First-principles data

formula; case; theory; remark; solution energy (taking up bixbyite Lu2O3 and giving off monoclinic HfO2) [eV per Lu]
vacuum-separated HfO2 (001) slab containing 6 cation planes and constructed from the non-centrosymmetric orthorhombic structure (space group Pca2_1); polar axis c, 1×2 cell, with 2 × (OH⁻ added on the positive face and H⁺ added on the negative face), doped with 2 Lu for Hf and 1 O vacancy per 52 Å² cell, dopants in the outermost cation layer at the polarization's positive face; PBEsol on r²SCAN+rVV10 geometries; "not checked against measurements; includes a lasting rearrangement of the host"; -0.051